compound & space group & functional & bulk elastic modulus [GPa] \\
\hline
V2W4O17 (vanadium tungsten oxide) & P2/m & DFT-r2SCAN & 59 \\
V3Te3I & P3m1 & r2SCAN+D4 & 31 \\
UCoGeH2 & P63/mmc & DFT-PBEsol & 156 \\
Nd5CSe4 & C2/m & DFT-r2SCAN & 77 \\
pyrite CuTe2 & - & r2SCAN+D4 & 59 \\
CsNaLiSb (cesium sodium lithium antimonide) & P21/m & r2SCAN+rVV10 & 14 \\
H2Si2O3 & R-3 & r2SCAN+D4 & 12 \\
Ca2HgSn3As2Se2 & P-3m1 & r2SCAN+rVV10 & 36 \\